aluminum nitride, Ag_Al center, net spin 3 μB at charge +1 and 2 μB at charge 0; r²SCAN; mass-weighted displacement ΔQ between the charge states (+1/0): 1.12 amu^½ Å; largest displacement of an atom between the charge states (+1/0): 0.07 Å
O interstitial near the interfaces of a HfO2/SiO2/Si(001) gate stack, 0.9 Å into the amorphous HfO2 from interface 2, the first interface of SiO2 with HfO2, bonded to 1 Hf + 1 O + 1 Si at charge 0, bonded to 1 Hf + 2 Si at charge -2; HSE06 (remark: one site in one model; one charge is only metastable; includes a wider rearrangement of the stack; the defect moves or rebonds away from this site; not converged with the cell's size; its depth differs with its charge; this method missed its lab check; includes rebonding); mass-weighted displacement ΔQ between the charge states (-1/-2): 21.3 amu^½ Å
MgO (space group Fm-3m), vanadium (V, which isn't a vacancy) on Mg's site, net spin 2 μB at charge +1 and 3 μB at charge 0; HSE06; mass-weighted displacement ΔQ between the charge states (+1/0): 1.08 amu^½ Å; largest displacement of an atom between the charge states (+1/0): 0.10 Å
HfZrO4 (space group Pc), F on O's site next to interstitial H, on the O site with 1 Hf + 2 Zr neighbours at a mean 2.11 Å, net spin 0 μB at charge +2 and 1 μB at charge +1; DD-r2SCAN (remark: one charge is never the lowest (negative U); the pair isn't bound at some charges); mass-weighted displacement ΔQ between the charge states (+2/+1): 2.03 amu^½ Å; largest displacement of an atom between the charge states (+2/+1): 0.19 Å